Calculated properties

Formula & Space group & Case & Method & Remark & net spin magnetization integrated over the cell [μ_B] & Largest on-site spin moment [μ_B] \\
\hline
Cu2O2Sr & I4_1/amd, No. 141 & Te substitutional on Cu (TeCu), sublattice concentration 1/12 & r²SCAN & doubtful & 0.500 & 0.083 \\
ilmenite-type GeMgO3 & - & Na substitutional on Mg (NaMg), sublattice concentration 1/8 & PBEsol & - & 1 & 0.089 \\